Sn solute at the Σ5(210)[001] STGB in fcc Rh, one solute atom per 0.81 nm²
functional: GGA-PBEsol
remark: the same calculation in r2SCAN missed its lab check
segregation energy at the most stable site, relative to a substitutional site in bulk Rh (negative = favorable segregation): -0.69 eV